crystal  symmetry  case  method  remark  result
clean Si0.5Ge0.5(100)-p(2×2) surface with buckled dimers  -  recoil ejection of Ge from the surface, kick along the outward normal to the Ge atom, which has 1 Ge-Ge and 2 Ge-Si bonds to the surface and lies 0.01 Å below the highest atom, 1.22 nm² cell at 0 K  PBEsol on r²SCAN geometries  not checked against measurements  vertical dissociation energy for removing a neutral germanium atom at fixed geometry 5.75 eV
amorphous 1:3:2 indium-gallium-zinc oxide  -  O vacancy (charge +1; the missing O was bonded to 2 Ga and 2 Zn; nearest metals Zn at 1.6 Å, Ga at 1.8 Å, Ga at 2.3 Å, Zn at 2.4 Å and Ga at 3.4 Å)  HSE06 on r²SCAN geometries  not checked against measurements; a learned potential made the glass; this form is never the stable one in HSE06  standard deviation of the full EPR spectrum due to In, Ga and H hyperfine splittings 91.1 mT; standard deviation of the full EPR spectrum due to In, Ga and H hyperfine splittings excluding the largest-contributing nucleus 6.3 mT; spin participation ratio (as a fraction of a cell of about 170 atoms) 0.037
gas-phase dissociation 1-C6H12 → nPr + allyl  -  parent molecule: 1-hexene, allyl: allyl radical  ωB97M-V//ωB97X-D3(BJ)  not checked against measurements  bond dissociation energy at 0 K 3.12 eV
Ir(111) with one Ir atom 4.4 Å below the surface replaced by Co  -  -  rev-vdW-DF2  -  height of the cobalt atom over the uppermost atoms of the pristine surface -4.42 Å; Co off-centering distance 0.02 Å; nearest-neighbor Co–Ir distance 2.69 Å; Bader charge of the cobalt atom 0.38 e; change in the slab's magnetic moment 1.0 μB; maximum host-atom displacement 0.05 Å
HfZrO4  Pc  fluorine substitutional on oxygen (F_O), -1 charge state, polar o-phase, Hf and Zr ordered on alternate (001) planes, O site with O–Zr = 2.03–2.16 Å (×2) and O–Hf = 2.13 Å (×1)  DFT (r2SCAN)  -  atoms-in-molecules (AIM) charge of one hafnium atom 3.3 Å from the defect's center 2.64 e; atoms-in-molecules (AIM) charge of one oxygen atom 3.3 Å from the defect's center -1.35 e; atoms-in-molecules (AIM) charge of one hafnium atom 4.8 Å from the defect's center 2.38 e; atoms-in-molecules (AIM) charge of one zirconium atom 4.9 Å from the defect's center 2.66 e; atoms-in-molecules (AIM) charge of one hafnium atom 5.2 Å from the defect's center 2.63 e; atoms-in-molecules (AIM) charge of one zirconium atom 5.3 Å from the defect's center 2.57 e
fcc Cu Σ5(001) twist GB with Mg solute  -  substitutional at Cu site, 1.56 solute atoms/nm²  LAK + Landauer transport  the same calculation in r2SCAN missed its lab check on pure metals' clean boundaries; may not be converged  additional specific resistance due to the solute 0.011 fΩ m²; resistance-area product 0.168 fΩ m²; electron reflection coefficient R (mean) 15.6 %; Landauer–Büttiker conductance per unit area 0.9314 ×10¹⁵ S/m²
h-BN  P63/mmc  Hf on B's site  DD-RSH-CAM  spin-orbit coupling matters here, and is left out; less sure for a partly filled d or f shell; this method missed its lab check  charge-state transition level (+1/0) referenced to the VBM 4.60 eV; donor ionization energy (+1/0) 2.13 eV; acceptor ionization energy (0/-1) 5.48 eV; charge-state transition level (0/-1) under the CBM 1.25 eV; charge-state transition level (-1/-2) referenced to the VBM 6.41 eV; charge-state transition level (-1/-2) under the CBM 0.32 eV
elementary step CH3CHCH2* → CH3CHCH* + H* at the Al/Ni-terminated (110) surface of NiAl  -  -  harmonic transition-state theory on RPBE//rev-vdW-DF2  -  log10 of the reverse reaction rate per site in s⁻¹ at unit coverages and 300 °C 7.3; log10 of the probability of reaction per surface impingement from the gas at 300 °C -14.9
gas-phase reaction BCl2(NC4H8) → BCl2 + NC4H8  -  NC4H8: pyrrolidino  CCSD(T)//PBE0-D3(BJ)  not checked against measurements  BDE at 298 K 525.5 kJ mol⁻¹
a-InZnO (In:Zn = 2:1)  -  O atom (bonded to 4 In at 2.13 to 2.24 Å), defect-free, melt-quenched sample 2  r²SCAN with semicore states  such values missed their lab check; a learned potential made the glass  ¹⁷O quadrupole coupling constant (C_Q) 2.11 MHz
Ca-doped GaN in the planar-constrained layered hexagonal phase (12.5% cation substitution, compensating vacancies at 4.17% of N sites)  -  zero pressure, one Ga42Ca6N46 SQS  r²SCAN+rVV10  -  Ga effective coordination number 3.7; average bond length of Ga 1.961 Å; Ca effective coordination number 3.6; average bond length of Ca 2.241 Å; N effective coordination number 3.6; average bond length of N 1.972 Å
gas-phase dissociative electron attachment e⁻ + THF → C4H7O (SMILES [CH]1CCCO1) + H⁻  -  parent molecule: tetrahydrofuran  r²SCAN-D4//ωB97X-D3(BJ)  not checked against measurements  thermochemical threshold Eth(0 K) 3.03 eV